## Hf2CN4 (P-3m1, #164), (10-11)-oriented surface, film thickness 14.2 Å
rMS-RPBEl results
ionisation energy: 5.41 eV

## B1 silver bromide, (001)-oriented surface, film thickness 14.2 Å
LDA results
ionisation energy: 5.72 eV
experiment: AgBr (Fm-3m): ionisation energy 6 eV (p-type)

## CaBi2F8 (calcium bismuth fluoride) (I4/mmm, #139), (101)-oriented surface, film thickness 10.0 Å
r2SCAN results
ionisation energy: 8.04 eV

## SrO4Cl2, neutral O vacancy in a sheet, 28-atom cell
MS0 results
remark: doubtful
ionisation energy: 5.43 eV

## B-tantalum pentoxide, (110)-oriented surface, film thickness 9.1 Å
MS2 results
ionisation energy: 6.71 eV

## InAlTe3 (indium aluminum telluride) (P21/c, #14), (100)-oriented surface, film thickness 12.4 Å
mBEEF results
ionisation energy: 5.93 eV

## Zr2Se3Te, nanosheet
r2SCAN results
ionisation energy: 5.57 eV

## BaAl2Te4 (barium aluminum telluride) (P4/nbm, #125), (101)-oriented surface, film thickness 13.1 Å
r2SCAN results
ionisation energy: 5.55 eV